Computed values

Crystal & Space group & Method & Remark & Result \\
\hline
half-Heusler PbPtHf & - & HSE06 & - & cell volume per atom 21.9 Å³/atom \\
Mn$_2$BaF$_6$ & P$\bar{3}$1m & SCAN & doubtful: it includes the strain energy of another functional's geometry & ΔH$_f$ -3.31 eV/atom \\